First-principles data

Within DFT-PBEsol, tetragonal Fe3Co2Ni3 (110) in P4mm (slab thickness = 3.4 Å) is found to have a surface energy of 2.69 J/m2.